Relaxed structures from a DFT study of a Si dangling bond (backed by three O) near the interface of SiO2 on Si0.75Ge0.25(110) strained to Si

They can include metastable forms and reference structures, such as a clean host or a free molecule. Learned potentials proposed many of the starting structures, and made any amorphous part.

A reaction's end (ClGe24H7O73Si128), relaxed in HSE06:
233
Lattice="10.8886 0 0 0 11.5491 0 -0.1192 0.8476 31.2664" pbc="T T T"
Si 1.498 0.308 0.64
Si 1.514 4.097 0.56
Si 7.964 6.072 0.643
Si 7.944 2.158 0.651
Si 2.886 6.02 0.723
Si 1.512 7.894 0.711
Si 2.751 9.883 0.746
Si 2.9 2.194 0.778
Si 6.706 8.027 0.849
Si 8.088 9.915 0.83
Si 6.65 0.205 0.851
Si 6.69 4.125 0.857
Si 0.006 0.294 2.519
Si 9.503 2.195 2.47
Si 0.022 4.114 2.463
Si 9.499 6.017 2.471
Ge 0.02 7.944 2.592
Si 9.542 9.917 2.649
Si 4.05 6.033 2.745
Si 4.007 9.904 2.725
Si 5.366 0.242 2.785
Si 4.053 2.169 2.791
Ge 5.416 4.107 2.834
Ge 5.404 7.988 2.811
Si 8.171 2.185 4.475
Si 1.291 4.153 4.492
Si 8.209 6.035 4.499
Si 1.24 0.262 4.55
Si 6.792 0.286 4.624
Ge 2.618 2.19 4.649
Si 2.673 6.038 4.619
Si 1.306 7.935 4.627
Ge 8.189 9.898 4.624
Si 6.872 4.119 4.676
Si 6.835 7.936 4.684
Ge 2.649 9.897 4.653
Si 10.856 0.235 6.515
Ge 9.474 2.161 6.485
Ge -0.014 4.143 6.496
Si 4.087 6.034 6.513
Si 9.504 6.082 6.465
Si 5.463 0.251 6.562
Ge 4.081 2.201 6.593
Si 5.476 4.138 6.562
Si -0.021 7.973 6.559
Si 5.438 7.963 6.576
Si 4.09 9.892 6.572
Si 9.519 9.882 6.594
Ge 8.126 6.056 8.418
Ge 1.352 0.26 8.471
Si 6.795 0.259 8.488
Si 2.705 2.216 8.532
Si 8.127 2.183 8.466
Si 1.339 4.1 8.48
Si 6.778 4.095 8.496
Ge 2.721 6.044 8.479
Si 1.343 7.991 8.48
Si 6.751 8.001 8.526
Si 2.744 9.866 8.504
Si 8.148 9.891 8.502
Si 9.491 2.182 10.385
Si -0.01 4.078 10.403
Si 4.08 6.082 10.433
Ge 9.548 6.058 10.39
Si 0.021 8.017 10.429
Si 9.515 9.894 10.414
Si -0.035 11.814 10.43
Ge 5.406 11.809 10.439
Si 4.012 2.196 10.463
Ge 5.417 4.119 10.459
Si 5.433 7.982 10.478
Si 4.039 9.854 10.468
Si 8.133 2.189 12.307
Si 1.32 4.097 12.341
Si 1.346 11.798 12.344
Si 2.676 2.182 12.386
Si 6.784 4.09 12.409
Ge 8.136 6.049 12.373
Ge 2.676 6.062 12.353
Si 1.308 8.018 12.401
Si 6.745 7.988 12.433
Si 2.708 9.895 12.409
Ge 8.163 9.894 12.385
Si 6.778 11.831 12.392
Ge 9.527 2.215 14.23
Si 4.057 2.168 14.288
Si 5.423 4.068 14.322
Si 0.012 4.154 14.283
Ge 4.099 6.064 14.334
Si 9.533 6.063 14.293
Si -0.025 7.977 14.346
Ge 0.015 11.774 14.328
Si 5.416 11.822 14.305
Si 5.423 8.032 14.388
Si 4.031 9.917 14.376
Si 9.483 9.857 14.375
Si 1.465 4.101 16.134
Si 2.781 2.169 16.241
Ge 8.2 2.188 16.24
Si 6.744 4.086 16.25
Ge 8.071 6.057 16.173
Si 6.754 11.823 16.23
Si 2.734 6.035 16.277
Si 8.065 9.899 16.254
Si 1.359 11.85 16.305
Ge 1.304 7.971 16.357
Si 6.675 8.014 16.388
Si 2.707 9.923 16.358
Si 0.186 4.193 18.039
Si 9.516 5.939 18.022
Si 9.67 2.323 18.138
Si 4.118 2.182 18.188
Si 5.46 4.099 18.224
Si 4.043 5.971 18.222
Si 10.652 7.974 18.238
Si 9.399 9.976 18.159
Si -0.041 11.809 18.21
Si 5.451 11.801 18.181
Si 5.269 7.952 18.375
Si 3.994 9.986 18.359
O 8.636 2.744 19.348
O 8.59 5.498 19.316
H 3.197 2.17 19.362
O 1.03 4.331 19.46
O 6.43 11.746 19.501
O 6.4 4.087 19.586
O 3.136 5.904 19.591
O 8.543 10.158 19.561
O 0.838 11.57 19.575
O 3.129 10.315 19.734
O 6.079 7.731 19.811
Si 7.982 4.117 19.905
Si 1.904 5.295 20.428
Si 7.429 10.912 20.449
Si 0.298 7.912 20.51
Si 1.758 10.656 20.54
O 1.033 6.536 20.982
O 1.109 9.241 20.956
H 9.876 7.958 21.18
Si 6.094 8.261 21.334
O 6.665 9.772 21.303
O 8.346 4.123 21.453
O 8.062 11.982 21.481
O 2.429 4.429 21.676
O 1.886 11.493 21.904
O 4.611 8.316 21.996
O 6.945 7.281 22.319
O 4.893 3.949 22.541
O 3.078 2.043 22.671
Si 3.309 3.641 22.753
Si 8.708 4.685 22.899
O 9.163 6.244 22.946
Si 7.726 0.906 22.986
Si 1.953 0.976 23.136
O 6.627 2.08 23.054
O 0.652 1.851 23.514
O 9.924 3.857 23.525
Si 8.081 7.319 23.492
Si 6.06 3.496 23.575
Si 4.435 8.416 23.603
O 9.043 1.381 23.748
O 7.311 4.508 23.711
O 8.412 8.897 23.692
O 7.156 11.206 23.789
O 3.178 9.333 23.983
Si 10.194 2.405 24.172
O 4.123 6.936 24.204
O 5.81 9.01 24.23
O 2.925 4.075 24.274
Si 7.233 9.757 24.431
O 2.242 11.692 24.487
H 0.393 8.828 24.909
O 0.692 9.735 24.948
Si 2.243 10.164 25.01
Cl 4.722 12.169 25.048
O 5.37 3.457 25.051
O 7.855 6.861 25.051
H 5.857 1.046 25.447
Si 3.888 3.878 25.568
Si 3.61 6.764 25.732
O 10.144 2.578 25.79
O 2.003 7.004 25.828
O 7.545 9.917 26.007
O 10.305 7.155 26.167
O 3.981 5.31 26.313
Si 8.815 6.493 26.302
O 9.061 4.899 26.362
O 2.852 10.032 26.52
O 3.248 2.794 26.562
O 4.376 7.898 26.571
H 6.867 12.219 26.826
Si 0.835 7.027 26.944
Si 9.478 3.464 26.972
Si 6.802 10.795 27.153
Si 4.048 9.29 27.323
O 5.311 10.266 27.356
O 8.151 2.808 27.644
O 8.124 7.054 27.645
O 1.391 1.313 27.821
O 0.939 5.729 27.866
O 1.08 8.267 27.929
Si 2.659 2.303 27.969
O 10.485 3.609 28.231
O 7.533 10.651 28.58
O 9.891 11.953 28.585
O 3.772 1.506 28.834
O 2.172 3.612 28.791
Si 0.809 4.471 28.847
O 9.775 9.357 28.784
O 7.39 4.961 28.934
O 3.811 8.838 28.867
Si 7.474 3.367 29.009
Si 7.42 6.558 29.005
Si 0.569 12.097 28.98
O 5.956 2.848 29.097
O 5.91 7.139 29.095
Si 0.454 9.154 29.101
O 1.177 10.602 29.141
Si 9.007 10.719 29.174
Si 4.82 2.068 29.925
Si 4.754 7.973 29.867
O 8.326 2.932 30.328
O 8.307 6.983 30.305
O 0.673 1.295 30.413
O 0.563 4.908 30.384
O 0.584 8.494 30.561
O 3.795 6.96 30.692
O 5.539 0.906 30.786
O 8.947 10.857 30.775
O 4.008 3.035 30.933
O 5.505 8.988 30.874
H 3.579 10.745 30.876
H 5.594 5.013 31.01

A reaction's end (ClGe24H7O73Si128), relaxed in HSE06:
233
Lattice="10.8886 0 0 0 11.5491 0 -0.1192 0.8476 31.2664" pbc="T T T"
Si 1.497 4.078 0.577
Si 7.957 6.093 0.644
Si 1.482 7.896 0.646
Si 1.531 0.323 0.688
Si 7.942 2.16 0.685
Si 2.845 6.011 0.738
Si 2.744 9.875 0.745
Si 2.914 2.211 0.828
Si 8.042 9.932 0.819
Si 6.62 0.227 0.874
Si 6.696 4.136 0.862
Si 6.677 8.03 0.854
Si -0.002 0.294 2.532
Si 9.495 2.194 2.497
Si 0.002 4.116 2.472
Si 9.489 6.026 2.473
Ge 0.014 7.95 2.561
Si 9.527 9.918 2.624
Si 3.99 9.905 2.732
Si 5.346 0.247 2.808
Si 4.066 2.19 2.827
Ge 5.415 4.134 2.838
Si 4.019 6.044 2.758
Ge 5.384 7.991 2.819
Si 8.156 2.189 4.49
Si 1.276 4.159 4.499
Si 8.205 6.045 4.505
Si 1.231 0.266 4.561
Si 6.785 0.284 4.634
Si 2.656 6.044 4.634
Si 1.291 7.941 4.612
Ge 8.184 9.899 4.613
Ge 2.605 2.198 4.662
Si 6.866 4.132 4.683
Si 6.825 7.94 4.686
Ge 2.636 9.899 4.662
Si 10.847 0.24 6.524
Ge 9.463 2.164 6.496
Ge -0.026 4.147 6.503
Si 4.078 6.04 6.52
Si 9.497 6.089 6.471
Si 5.454 0.252 6.57
Ge 4.074 2.205 6.601
Si 5.468 4.143 6.566
Si 5.431 7.967 6.58
Si 10.86 7.979 6.554
Si 4.081 9.894 6.578
Si 9.51 9.885 6.59
Ge 8.119 6.06 8.423
Ge 1.346 0.263 8.479
Si 6.788 0.261 8.494
Si 2.7 2.219 8.539
Si 8.119 2.185 8.476
Si 1.333 4.103 8.484
Si 6.771 4.098 8.499
Ge 2.714 6.048 8.483
Si 1.336 7.995 8.477
Si 6.745 8.005 8.529
Si 2.737 9.869 8.51
Si 8.142 9.895 8.501
Si 9.486 2.183 10.393
Si -0.015 4.08 10.406
Si 4.076 6.084 10.434
Ge 9.544 6.06 10.393
Si 0.016 8.019 10.427
Si 9.512 9.897 10.411
Si -0.038 11.816 10.439
Ge 5.401 11.81 10.446
Si 4.008 2.198 10.469
Ge 5.413 4.121 10.462
Si 5.428 7.984 10.481
Si 4.033 9.856 10.474
Si 8.131 2.188 12.315
Si 1.317 4.097 12.343
Si 2.674 2.183 12.392
Si 6.783 4.089 12.41
Ge 2.672 6.063 12.35
Ge 8.134 6.05 12.377
Si 1.304 8.02 12.4
Si 6.744 7.99 12.432
Si 2.704 9.897 12.417
Ge 8.162 9.896 12.382
Si 1.343 11.8 12.355
Si 6.775 11.832 12.397
Ge 9.522 2.212 14.242
Si 4.056 2.167 14.292
Si 5.423 4.066 14.321
Si 0.008 4.15 14.284
Ge 4.103 6.064 14.322
Si 9.532 6.062 14.296
Si -0.028 7.978 14.345
Ge 0.018 11.775 14.344
Si 5.415 11.821 14.312
Si 5.425 8.035 14.386
Si 4.03 9.918 14.383
Si 9.485 9.861 14.369
Si 1.465 4.095 16.13
Si 2.784 2.165 16.248
Si 6.74 4.086 16.25
Ge 8.069 6.056 16.175
Si 8.075 9.907 16.249
Si 6.747 11.82 16.242
Ge 8.196 2.185 16.255
Si 2.732 6.031 16.254
Ge 1.31 7.969 16.35
Si 1.363 11.846 16.328
Si 6.686 8.021 16.379
Si 2.714 9.92 16.371
Si 0.186 4.193 18.033
Si 9.515 5.937 18.022
Si 9.416 9.975 18.149
Si 4.118 2.179 18.197
Si 9.672 2.321 18.152
Si 5.451 4.103 18.219
Si 4.04 5.983 18.19
Si 10.658 7.972 18.226
Si -0.024 11.812 18.248
Si 5.445 11.79 18.2
Si 5.286 7.944 18.358
Si 3.992 9.971 18.382
O 8.604 5.497 19.325
H 3.194 2.172 19.368
O 8.639 2.748 19.361
O 1.036 4.34 19.45
O 3.104 5.974 19.539
O 8.543 10.125 19.542
O 6.436 11.728 19.513
O 6.399 4.098 19.573
O 0.849 11.583 19.626
O 6.109 7.678 19.779
O 3.11 10.268 19.758
Si 7.978 4.122 19.908
Si 1.905 5.33 20.395
Si 7.437 10.873 20.441
Si 0.27 7.911 20.503
Si 1.756 10.64 20.58
O 1.015 6.543 20.977
O 1.056 9.244 20.993
H 9.84 7.934 21.16
Si 6.145 8.193 21.306
O 6.672 9.719 21.275
O 8.304 4.127 21.462
O 8.09 11.916 21.484
O 2.487 4.488 21.628
O 4.676 8.208 21.997
O 1.918 11.425 21.976
O 7.039 7.228 22.268
O 3.063 2.076 22.543
O 4.936 3.942 22.511
Si 3.342 3.661 22.687
Si 8.735 4.596 22.922
Si 7.704 0.828 22.985
O 6.593 1.991 23
O 9.203 6.149 23.013
Si 2.067 0.967 23.159
O 9.971 3.715 23.439
Si 6.073 3.412 23.55
Si 8.126 7.266 23.486
Si 4.504 8.326 23.602
O 0.693 1.667 23.652
O 8.477 8.85 23.67
O 7.063 11.114 23.72
O 9.025 1.288 23.761
O 7.357 4.373 23.763
O 3.342 9.358 23.971
Si 10.201 2.296 24.181
O 2.912 4.033 24.21
O 4.081 6.874 24.193
H 0.601 9.448 24.235
O 5.893 8.858 24.251
Si 7.274 9.693 24.398
O 2.681 11.79 24.471
O 5.322 3.324 24.985
O 7.816 6.838 25.035
O 0.982 9.797 25.04
Si 2.529 10.274 25.02
Si 3.864 3.792 25.504
Si 3.534 6.665 25.708
O 10.107 2.568 25.781
O 1.936 6.909 25.8
H 10.207 11.029 25.901
O 7.605 9.924 25.961
O 10.239 7.159 26.165
H 9.862 11.628 26.173
Cl 6.081 0.919 26.338
O 9.018 4.889 26.348
O 3.943 5.211 26.267
Si 8.769 6.483 26.299
O 3.251 2.675 26.474
O 3.097 10.121 26.535
O 4.281 7.769 26.591
Si 0.779 7.092 26.911
Si 9.474 3.47 26.969
Si 6.752 10.726 27.072
Si 4.087 9.153 27.377
O 5.506 9.856 27.518
O 8.065 7.055 27.634
O 8.184 2.81 27.697
O 1.409 1.361 27.836
O 1.037 8.401 27.812
Si 2.681 2.342 27.936
O 0.878 5.883 27.964
O 10.533 3.657 28.175
O 7.589 10.994 28.404
O 2.222 3.721 28.655
O 9.744 9.491 28.731
O 9.932 12.103 28.67
O 3.782 1.575 28.839
Si 0.832 4.532 28.816
O 3.735 8.731 28.905
O 7.469 4.966 28.99
Si 7.415 6.561 29.02
Si 0.424 9.23 29.038
Si 0.614 12.169 29.021
Si 7.509 3.37 29.055
O 5.883 7.079 29.125
O 1.181 10.658 29.147
Si 8.998 10.868 29.129
O 5.974 2.907 29.159
Si 4.818 2.121 29.946
Si 4.73 7.912 29.901
O 8.296 7.043 30.306
O 0.758 1.364 30.447
O 8.352 2.916 30.374
O 0.59 4.851 30.384
O 0.561 8.523 30.483
O 3.803 6.896 30.749
O 8.836 10.896 30.726
O 5.509 0.943 30.809
O 3.986 3.079 30.947
O 5.48 8.964 30.871
H 3.582 10.763 30.883
H 5.601 5.004 31.016
